Calculated properties

Within r2SCAN meta-GGA, La2Mg4PdCu (Amm2) is found to have an electric field gradient V_zz at Pd of 14.5 ×10²¹ V/m², a Pd-site field-gradient asymmetry parameter of 0.36, an abs(C_Q) for Pd of 231 MHz, a max. NQR freq. (Pd) of 67.6 MHz, an electric field gradient V_zz at Cu of 5.86 ×10²¹ V/m² and a Cu-site field-gradient asymmetry parameter of 0.23.
Within r2SCAN+rVV10, CeTeCl (Pnma) is found to have an electric field gradient V_zz at Te of -7.63 ×10²¹ V/m², a Te-site field-gradient asymmetry parameter of 0.16, an electric field gradient V_zz at Cl of 3.38 ×10²¹ V/m², a Cl-site field-gradient asymmetry parameter of 0.29, an abs(C_Q) for Cl of 6.67 MHz and a max. NQR freq. (Cl) of 3.38 MHz.